| formula | space group | case | method | remark | result |
|---|---|---|---|---|---|
| VSn2 | Fddd | (001) surface, ending in half a plane of Sn over Sn and V | DFT-r2SCAN | - | work function 4.5 eV |
| Sr4Se3S | R-3m | Cr on Sr's site, site 6c at 0 0 0.13 | r2SCAN+rVV10 with HSE06 band edges | - | donor level (+/0) above Ev 1.35 eV; donor level (+/0) below Ec 1.75 eV; acceptor level (0/-) above Ev 2.31 eV; acceptor level (0/-) below Ec 0.78 eV |
| CaO3 | Aea2, no. 41 | Ca_O–O_Ca double antisite, charge: 0 | DFT-r2SCAN | ends as another defect, in which an exchanged atom lies far from the site that it was given | defect formation energy E_form of a closely spaced antisite pair 5.20 eV |
| (1 1 2)-oriented Sr2ZnF6 surface | Cmce, no. 64 | terminated by F (out of SrF2), with F and Sr beneath, from the bulk band edges | DFT-HSE06 | - | EA 1.2 eV |
| CsHSO4 | P21/c | (100) surface, ending in O over O and Cs, from the bulk band edges | DFT-HSE06 | - | IP 8.1 eV |
| magnesium aluminate spinel | - | point defect V_{O} | r2SCAN with HSE06 band edges | further charges may be stable | unpaired electron count at charge +2 0.00; unpaired electron count at charge +1 1; unpaired electron count at charge 0 0.00 |
| PtP2S6 | C2, no. 5 | point defect H_{i}, Δμ at the growth limit of lowest defect ΔHf | r2SCAN+rVV10 with HSE06 band edges | - | ΔEf(q = +1) with the Fermi energy at the VBM -0.16 eV; ΔEf(q = 0) with the Fermi energy at the VBM 1.27 eV; ΔEf(q = -1) with the Fermi energy at the VBM 2.93 eV |
| chalcopyrite ZnSnP2 | I-42d | Sb on Sn's site, in the growth that favours it most | r2SCAN with HSE06 band edges | - | formation energy for EF in the middle of the band gap 1.10 eV |
| (1 0 -1)-oriented NdSBr surface | P2_1/c, no. 14 | Br-terminated, with Nd beneath | r2SCAN+rVV10 | - | Δz of surface Br (positive away from the slab center) -0.17 Å |
| MnRhSe2 | Pmm2, no. 25 | - | r2SCAN+rVV10 | - | shortest Mn–Se bond length 2.45 Å; shortest Rh–Se bond length 2.45 Å |
| YOF | P21/c | O vacancy | DFT-HSE06 | further charges may be stable | double acceptor level (-/2-) above Ev 6.41 eV; double acceptor level (-/2-) below Ec 0.24 eV |
| (1 0 0)-oriented NaYTiO4 surface | Pbcm, no. 57 | Na-terminated, with O beneath | DFT-r2SCAN | - | γ_surf 0.5 J/m² |